Calculated properties

Compound	Space group	System	Functional	Volume [Å³ per atom]
W3S8O	No. 65	at 2 GPa	HSE06	25.4